With transition-state theory on HSE06-D3(BJ)//r²SCAN+rVV10 with a ωB97M-V cluster correction, we obtain for the reaction Ge-O-H* + ZnEt2 → Ge-O-ZnEt* + C2H6 (next cycle's ligand exchange; following O-H* + GeCl4 → O-GeCl3* + HCl and then O-GeCl3* + H2O → O-GeCl2(OH)* + HCl and then O-GeCl2(OH)* + H2O → O-GeCl(OH)2* + HCl and then O-GeCl(OH)2* + H2O → O-Ge(OH)3* + HCl; the grafted Ge is bonded to one O of the surface) on SiO2(101) (α-cristobalite, 4.9 single silanols/nm²) (cell area 1.63 nm²) (remark: r2SCAN+rVV10 missed its lab check on barriers) a log10 of the rate constant of crossing the barrier in s⁻¹ (from the adsorbed state, 300 °C) of 5.3 and a log10 of the rate constant of crossing the barrier in s⁻¹ (from the adsorbed state, 400 °C) of 6.3.
With r²SCAN + transition-state theory, we obtain for amorphous SnO2 with an O vacancy (per-site values, averaged) (remark: a learned potential made the glass; not checked against measurements; leaves out hops that are too fast for the theory, which lowers the mean) a log10 of the lowest-barrier hop's rate per second (charge +2, the vacancy moves, at 100 °C) of 2.4, a log10 of the lowest-barrier hop's rate per second (charge +2, the vacancy moves, at 250 °C) of 5.5 and a log10 of the lowest-barrier hop's rate per second (charge +2, the vacancy moves, at 400 °C) of 7.1.
Calculations on the gas-phase protolysis Rh(Me-amd)(CO)2 + PH3 → Rh(PH2)(CO)2 + HMe-amd (HMe-amd: N,N'-dimethylacetamidine, Me-amd: N,N'-dimethylacetamidinate) with r²SCAN-D4//ωB97X-D3(BJ) (remark: the same calculation in ωB97M-V missed its lab check on activation energies; the saddle lies below the separated products) yield an activation enthalpy at 298 K (from separated reactants, singlet path) of 22.2 kJ/mol.
With HSE06, we obtain for a substitutional Mo impurity at the Ti site in rutile (titanium dioxide) (spin magnetic moments of 0 and 1 μB in charge states +2 and +1, respectively) (remark: depends on the cell's size; the host also self-traps holes; such energies were too low in their lab check) a vertical emission energy if radiative (hole capture at charge +1) of 1.15 eV and a vertical photoionization energy (hole release from charge +2) of 3.32 eV.